## ScNbC2 (scandium niobium carbide) (R-3m), neutral missing carbon atom
r2SCAN meta-GGA results
ΔM_tot per vacancy: 0.00 μB